Compound; Space group; System; Theory; Calculated electronic band gap [eV]
B2PSb; R3m; biaxially strained by +1.5% in the (0001) plane; r²SCAN; 0.6